Computed values

Hf0.5Zr0.5O2:(Sc,P) in the polar Pca2₁ phase, on 6.25% and 6.25% of cation sites respectively, no applied stress, random alloy modelled by one Hf14Zr14Sc2P2O64 SQS, single-domain, axis convention: 1 the longest axis, 3 parallel to P on the fluorite-referenced branch
functional: r2SCAN+rVV10
remark: linear only in small strains; functionals disagree widely
piezoelectric tensor component e33 at fixed internal coordinates: 0.52 C/m²
piezoelectric tensor component e33, internal-displacement contribution: -1.07 C/m²